Calculated properties

We ran HSE06 on a neutral vacancy on the As sublattice (site 8 of 8) in Ga3Al5As8 (space group Pm) (32-atom supercell) and found that its computed occupied-unoccupied gap is 0.000 eV.

When a neutral Te antisite on the Y site (next to 3 Se and 3 Te) in Y8PTe4Se3 (space group R-3m) (32-atom supercell, elemental reference states) is calculated with LDA (remark: doubtful), the E_f is 3.1 eV.

When a (100) slab of NaNiO2 (sodium nickel oxide) (space group Pmmn) (4.2 Å thin film) is calculated with r²SCAN+rVV10, the highest spin moment of any atom is 1.552 μB.

We ran PBEsol on Sr2Cu (space group Pnma) and found that its density of states N(E) averaged over approximately E_F ± 0.4 eV is 0.821 states/eV per atom, its arithmetic mean of the Voigt and Reuss shear moduli is 10.61 GPa, its Young's modulus (Voigt–Reuss–Hill average) is 26.35 GPa, its Poisson's ratio ν_H in the Hill approximation is 0.241, its speed of sound (longitudinal, polycrystalline) is 2.913 km/s and its transverse elastic wave velocity in the polycrystal is 1.701 km/s.